Simulation summary

GaPSSe3 [P1] / DSH / theoretical energy band gap 3.04 eV
Sn2PdTi6 [No. 189] / DFT (PBEsol) / lowest ω_opt(Γ) (< 0 if imaginary) 101.2 cm^-1
ZnLi3 [No. 187] / optB86b-vdW / cell volume per atom 17.4 Å3/atom
Pd3Zn [No. 139] / DFT (r2SCAN) / lowest ω_opt(Γ) (< 0 if imaginary) 124.5 cm^-1
YNi2In4 [I4/mmm] / DFT (r2SCAN) (remark: doubtful) / e-ph resistivity at 300 K (I ∥ ab) 60.41 μΩ cm
CdZnSr3Ba [No. 38] / r2SCAN+SOC / cell volume per atom 40.6 Å3/atom
RhTi4 [No. 166] / DFT (PBEsol) / cell volume per atom 15.4 Å3/atom
RhNaRb2H6 [No. 164] / MACE-MPA-0 (machine-learned potential) / enthalpy of formation -0.36 eV per atom
CaMg3Se4 [Pm-3m] / DFT (r2SCAN) / density ρ 4.037 g/cm^3 / mean nearest-neighbor separation 2.804 Å / cell length a 5.608 Å / average distance from Mg to its 6 nearest neighbors 2.804 Å / average distance from Ca to its 6 nearest neighbors 2.804 Å
Sn3S2Se4 [P-3m1] / optB88-vdW / cell volume per atom 25.7 Å3/atom
wurtzite GaN [P63mc], +2.25% shear strain between [1-100] and [11-20] / DFT (PBEsol) / E_strain 1.951 meV per atom / shearing stress 2.457 GPa
Zn5BeSSe5 [No. 6], at 1 GPa / B1WC / theoretical Eg^dir 2.654 eV
BiIn2SbS2 [No. 8] / vdW-DF3-opt1 (remark: doubtful) / reciprocal of the direction-averaged inverse hole effective mass 0.378 m_e
HfGeN2O [No. 107], at the lattice parameters of HfZrN2O / WC / electronic density of states near the Fermi level (within about 0.2 eV) 0.072 states/eV per atom
Rb2LiAgThO4 [Cm] / HSE12 / Hill shear modulus 19.68 GPa / Young's modulus E in the Hill approximation 51.93 GPa / maximum phonon frequency at Γ (simulation cell) 622.7 cm^-1 / νH 0.319 / vL (polycrystal) 3.503 km s⁻¹ / isotropic aggregate VS 1.806 km s⁻¹
AuBO2 [No. 9] / MACE-MPA-0 (machine-learned potential) / enthalpy of formation -1.54 eV per atom
Cu4NiRh2 [No. 139] / SevenNet-0 (machine-learned potential) (remark: doubtful: it relaxed to a cell whose proportions differ from the given one's by over 8%) / elastic stiffness c11 137.0 GPa / elastic stiffness c12 162.9 GPa / elastic stiffness c13 143.6 GPa / elastic stiffness c33 217.4 GPa / elastic stiffness c44 86.76 GPa
SbAsN6 [R3], +1.5% uniaxial strain along [11-20], other dimensions held / DFT (PBEsol) (remark: doubtful) / mean clamped-ion dielectric constant 10.89 / directionally averaged long-wavelength refractive index 3.300
ScCsSe2 [No. 164] / TASK / theoretical Eg^dir 2.855 eV
Ba2ZrPbO6 [Fm-3m], +0.5% uniaxial strain along [111] / PBEsol0 / theoretical energy band gap 4.52 eV
NiCoZrSi2 [No. 119], +1% axial strain in the [001] direction / hybrid DFT (HSE06) / lowest ω_opt(Γ) (< 0 if imaginary) 166.9 cm^-1
AgHfMg4 [No. 123] / DFT (PBEsol) / c-axis resistivity–mean free path product 15.38 10⁻¹⁶ Ω m²
Mg3RbCsSiAs4 [No. 3], +4.5% shear deformation between [010] and [100] / DFT (PBEsol) (remark: without LO-TO splitting) / ω_max(Γ) 371 cm^-1
K2CsAsO4 [No. 121], at 10 GPa / DFT (PBEsol) / cell volume per atom 16.5 Å3/atom